With GAM, we obtain for In2GaAlP4 (P3m1) (at 8 GPa) a calculated band gap of 1.49 eV. When Al0.25Ga0.25In0.5P (alloy, F-43m) at ambient pressure is measured, the band gap is 2.25 eV (disordered alloy, at direct-indirect crossover composition). Calculations on rhombohedral CrPtS2 (#166) with HSE (remark: doubtful: it relaxed to a cell whose proportions differ from the given one's by over 8%) yield a calculated band gap of 0.00 eV.